When Rb₃Cl₂I [P-6m2] is calculated with MACE-MPA-0+D3(BJ) (machine-learned potential) (remark: without LO-TO splitting), the maximum zone-center phonon frequency (no LO-TO splitting) is 172 cm⁻¹.